First-principles data

We ran DFT-r2SCAN on Nd₂W₂O₇(TeO₃)₂ (P1̄) and found that its elastic tensor component C45 is 1.5 GPa, its elastic tensor component C46 is 1.5 GPa and its elastic tensor component C56 is -6.2 GPa.
When Cs₂NpI₅Br (I4mm) is calculated with r2SCAN+U, the Cs-site Vzz is 0.76 ×10²¹ V/m², the Cs-site field-gradient asymmetry parameter is 0.01, the magnitude of the Cs quadrupole coupling constant is 0.063 MHz, the highest Cs NQR frequency is 0.013 MHz, the Br-site Vzz is 7.61 ×10²¹ V/m² and the Br-site field-gradient asymmetry parameter is 0.00.
When C18H22Br4Hg2S2 (P-1) is calculated with r2SCAN+rVV10 shifted to the HSE06 gap, the index of refraction at 589 nm along a principal axis tilted 39° from b is 1.80, the n at 589 nm along the indicatrix axis 40° from the crystallographic c axis is 1.99 and the refractive index at 589 nm for light polarized at 33° to a is 2.04.
We ran DFT-r2SCAN on FeRhAs₄ (P2/m) and found that its elastic tensor component C11 is 284 GPa, its elastic tensor component C12 is 117 GPa, its elastic tensor component C13 is 74.9 GPa, its elastic tensor component C22 is 166 GPa, its elastic tensor component C23 is 46.7 GPa and its elastic tensor component C33 is 347 GPa.
We ran r2SCAN+rVV10 on LaSe₂S (Cmcm) and found that its minimum Se–Se interatomic distance is 2.80 angstrom and its distance between the nearest lanthanum and sulfur atoms is 2.90 angstrom.
When Ag₂PO₃F (C2/c) is calculated with DFT-r2SCAN, the K0 is 56 GPa.
When Na₄YbSi₂Te₆ (C2) is calculated with r2SCAN+rVV10, the E above hull is 0.0 meV atom⁻¹, the cohesion energy is 3.33 eV/atom, the calculated density is 4.65 g/cc and the ΔEf with SOC is -0.902 eV/atom.
When CrCmO4Cl (C2/m) is calculated with DFT-r2SCAN, the heat of formation is -2.46 eV/atom.
When InNpI₄ (C2/c) is calculated with r2SCAN+rVV10, the magnetic moment is 0.67 μB/atom.
When RbLaTiS₄ (P2₁/m) is calculated with r2SCAN+rVV10, the distance between the nearest titanium and sulfur atoms is 2.23 angstrom, the distance between the nearest lanthanum and sulfur atoms is 2.91 angstrom and the distance between the nearest rubidium and sulfur atoms is 3.32 angstrom.
When PtAu₂Sn₄ (C2/m) is calculated with DFT-r2SCAN, the distance between the nearest gold and tin atoms is 2.75 angstrom, the distance between the nearest platinum and gold atoms is 2.77 angstrom and the distance between the nearest platinum and tin atoms is 2.80 angstrom.
We ran DFT-r2SCAN on PrFe4As12 (Im-3) and found that its site-averaged Fe spin moment (incl. induced contributions) is 0.23 Bohr magnetons.